Simulation summary

According to r2SCAN+rVV10, Ta3VPt8Ni4 (I222) has a N(E) within ~0.4 eV of EF of 0.575 states/eV per atom, a spin polarisation near the Fermi level of 18.30 % and a maximum spin magnetic moment on a single atom of 1.332 μB.

At the r2SCAN meta-GGA level, the (1 0 0) facet of Nb₃Ta₈ (C2/m, monoclinic) (slab thickness = 7.7 Å) shows a mean nearest-neighbour (NN) spacing of 2.699 Å, a distance between the top and bottom atomic planes of the slab of 6.390 Å and a minimum distance between any two atoms of 2.615 Å.

At the r2SCAN meta-GGA level, the (110) surface of YAgCu (I4mm) (5.0 Å film) shows a N(E) within ~0.2 eV of EF of 0.778 states/eV per atom.

At the r2SCAN meta-GGA level, the Hf_Nb defect (site 5 of 5) in ordered NbAs₀.₅P₀.₅ (C2, monoclinic) (1 in every 16 substituted) shows a lattice parameter a of 10.77 Å, a lattice constant b of 11.67 Å, a c of 4.818 Å, a mean distance between the dopant and its 6 nearest neighbours of 2.624 Å and a relative variation of the volume per atom of 0.833 %.

According to r2SCAN+rVV10, a neutral Ni-on-Zn antisite (site 3 of 3) in Ni4AuZn3 (Pmma) (32-atom cell, from the pure elements) has a defect formation energy of 0.78 eV.

At the DFT (PBEsol) level, the (11-20) surface of Mn2Co2SiGe (P-6m2) (4.0 Å film) shows a work function Φ of 4.70 eV.

At the DFT (PBEsol) level, the (1 1 0) facet of PtRhMnMg (F4̄3m, cubic) (slab thickness = 8.6 Å) shows a N(E) within ~0.2 eV of EF of 0.731 states/eV per atom, a spin polarisation near the Fermi level of 34.62 % and a maximum spin magnetic moment on a single atom of 3.828 μB.

According to EV93, MoNb₃Ti₂Si₂ (C2, monoclinic) has a calculated energy band gap of 0.00 eV.

At the DFT-LDA level, PtTaNbS4Se2 (Cm) shows an E_f of -1.02 eV per atom.

According to TM, the (11-20) surface of Sc6TeO12 (R-3) (9.2 Å film) (remark: doubtful: the result may have an error that comes from the set-up or the analysis) has an electron affinity χ of 3.36 eV.

At the WC level, AlSc₆N₇ (I4/mmm, tetragonal) (remark: doubtful: it includes the strain energy of another functional's geometry) shows an E_f of -2.19 eV per atom.

At the GW (G0W0@r2SCAN) level, the neutral V_Bi defect in BiAlSr₂O₆ (P2₁/c, monoclinic) (40 atoms/cell) (remark: doubtful) shows a calculated widest DOS gap near the Fermi level EF of 0.832 eV.

According to DFT (PBEsol), the (0001) facet of Ni₃PtCo₃ (P6₃/m, hexagonal) (slab thickness = 6.1 Å) has a total magnetic moment per atom of 1.14 μB per atom.

According to HSE06 hybrid DFT, GaZn₂Sc₃ (P3̄m1, trigonal) (remark: doubtful: it includes the strain energy of another functional's geometry) has an E_f of -0.51 eV per atom.

According to PET-MAD-S 1.6 (machine-learned potential), Cd₅ZnSe₃Te₂S (Pm, monoclinic) has a G_VRH of 16.19 GPa, a Young's modulus E in the Hill approximation of 43.51 GPa, a largest normal-mode wavenumber at the simulation cell's Brillouin-zone center of 259.2 cm^-1, a mixing energy relative to ZnCd₅Se₃Te₃ and ZnCd₅Se₃S₃ in the Pm structure of 4.535 meV atom⁻¹, a νH of 0.344 and a polycrystalline longitudinal sound velocity of 3.531 km s⁻¹.

At the r2SCAN+rVV10 level, the (112̄0) facet of GaCu₂NiSc₄ (R3̄m, rhombohedral) (slab thickness = 11.4 Å) shows a surface energy γ of 1.58 J/m2.

According to r2SCAN+rVV10, GaZn₃Cu (Cmcm, orthorhombic) has an E_f of -0.02 eV per atom.

According to HSE06 hybrid DFT, SnIr₂Sr₂ (C2/c, monoclinic) has a N(E) within ~0.2 eV of EF of 0.123 states/eV per atom.

According to DFT (PBEsol), TaHf₂Ge₆ (C222, orthorhombic) has a N(E) within ~0.2 eV of EF of 0.278 states/eV per atom, a G_VRH of 102.1 GPa, a Young's modulus E in the Hill approximation of 246.6 GPa, a νH of 0.208, a polycrystalline longitudinal sound velocity of 5.071 km s⁻¹ and a vt (polycrystal) of 3.080 km s⁻¹.

At the SevenNet-0 (machine-learned potential) level, CaAs₂ (P2₁/m, monoclinic) (remark: doubtful: it relaxed to a cell whose proportions differ from the given one's by over 8%) shows a volume of 23.6 Å^3/atom.

At the r2SCAN meta-GGA level, ZnLa₂Ge (Fm3̄m, cubic) shows a N(E) within ~0.4 eV of EF of 0.668 states/eV per atom.

At the BEEF-vdW level, LuAuSi (P-6m2) shows a N(E) within ~0.2 eV of EF of 0.249 states/eV per atom.

At the DFT-LDA level, a film, in (010) orientation, of AlNiPt₂Co₂ (about 7 Å thick, orientation given in the ordered crystal's axes, with ruthenium in place of the outermost aluminum) shows a N(E) within ~0.2 eV of EF of 1.501 states/eV per atom, a spin polarisation near the Fermi level of -43.97 % and a maximum spin magnetic moment on a single atom of 1.690 μB.

According to HSE12s, Hf₄SiC₂ (P2₁/m, monoclinic) has a N(E) within ~0.4 eV of EF of 0.309 states/eV per atom.

At the r2SCAN+D3(BJ) level, a sheet of Sb4SSeTe4 (Cm) (2 layers) shows a cleavage energy Ecl of 0.38 J/m2.

At the r2SCAN meta-GGA level, the (100) surface of ZrIn2Ga (I4/mmm) (4.1 Å film) shows a mean nearest-neighbour (NN) spacing of 2.834 Å, a distance between the top and bottom atomic planes of the slab of 2.176 Å and a minimum distance between any two atoms of 2.673 Å.

At the r2SCAN+D3(BJ) level, a 2D sheet of Nb₃TeCl₇ (P3̄m1, trigonal) (N = 2 layers) (remark: doubtful: the result may have an error that comes from the set-up or the analysis) shows an effective mass of electrons of 2.23 m_0.

At the r2SCAN-L level, the Y_Zn defect (site 4 of 5) in Zn₅CdO₆ (Pm, monoclinic) (1 in every 10 substituted) (remark: doubtful: it includes the strain energy of another functional's geometry) shows an energy of substitution of -3.51 eV.

At the PET-MAD-S 1.6 (machine-learned potential) level, YAgSSe (R-3m) shows a G_VRH of 14.26 GPa, a Young's modulus E in the Hill approximation of 39.97 GPa, an elastic modulus C11 of 87.47 GPa, an elastic modulus C12 of 69.09 GPa, an elastic modulus C13 of 50.12 GPa and an elastic modulus C33 of 94.10 GPa.

At the HSE06 hybrid DFT level, the (110) surface of La2ScZn (P4mm) (10.0 Å film) shows a calculated energy band gap of 0.00 eV.

At the GW (G0W0@r2SCAN) level, K₄Ru₂OCl₁₀ (tetrapotassium decachloro-μ-oxodiruthenate) (I4/mmm, tetragonal) shows a calculated widest DOS gap near the Fermi level EF of 2.681 eV and a calculated energy gap between occupied and unoccupied states of 2.681 eV.

At the DFT (PBEsol) level, AlCu₅Ni₆ (Immm, orthorhombic) shows a volume of 10.9 Å^3/atom.